Crystal & Symmetry & Functional & Calculated direct gap E_g,dir [eV] \\
\hline
LiLa₂AuO₂Se₂ & P4̄m2 & PBEsol+D3 & 1.374 \\